Computed values

Task: estimate the DFT-r2SCAN result for Sc5AlSe4 (I4/m).
Answer: total magnetic moment per atom 0.0 μB/atom